crystal	space group	functional	result
Ir-Cu-Ga compound IrCuGa₃	C2/m, No. 12	r²SCAN	colour CIELAB (L*) 75; colour CIELAB (a*) 2; colour CIELAB (b*) 1; colour CIELAB (C*) 2
barium magnesium gallium silicide Ba₂Mg₄GaSi₃	P4̄m2, No. 115	r²SCAN	absorption of a small sphere in water (400 to 700 nm) 12 μm²/μm³; absorption of a small sphere in water (700 to 1350 nm) 8.4 μm²/μm³
niobium molybdenum boride NbMoB₂	Pmc2₁, No. 26	r²SCAN	mean Bader charge (Nb) 1.26 e; mean Bader charge (Mo) 0.60 e; mean Bader charge (B) -0.93 e
cesium potassium manganese fluoride Cs₂KMn₃F₁₂	C2/c, No. 15	r²SCAN+U	net magnetic moment 0.67 μB per atom
Mg-Ag-Ga compound MgAg₂Ga	P4/mmm, No. 123	r²SCAN	states at the Fermi level 0.28 per eV per atom
calcium metaborate tetrahydrate (Ca[B(OH)₄]₂)	P1̄, No. 2	r²SCAN+rVV10	mean electron effective mass 0.54 electron masses
Sc-Ni-Pd compound Sc₄Ni₂Pd	R3̄m, No. 166	r²SCAN	hydrostatic bulk modulus 93.2 GPa
Y-Sc-Cu compound Y₂Sc₃Cu₂	C2/m, No. 12	r²SCAN	mean Bader basin volume (Y) 22.2 Å³; mean Bader basin volume (Sc) 18.3 Å³; mean Bader basin volume (Cu) 30.8 Å³